ScAgAlSn intermetallic in Pmmm
functional: DFT-r2SCAN
bulk modulus: 86 GPa

Mg2PtGa in P63/mmc
functional: DFT-r2SCAN
bulk modulus: 97 GPa

rubidium copper palladium selenide RbCuPdSe₅ in P2₁/m
functional: DFT-r2SCAN
bulk modulus: 26 GPa

hafnium nickel bismuth antimonide Hf₃Ni₄Bi₂Sb₂ in I4̄2m
functional: DFT-r2SCAN
bulk modulus: 114 GPa